| Compound | Symmetry | Functional | Mean nearest-neighbour distance of V [Å] |
|---|---|---|---|
| monoclinic V3MoO8 | Cm | GGA-PBE | 1.792 |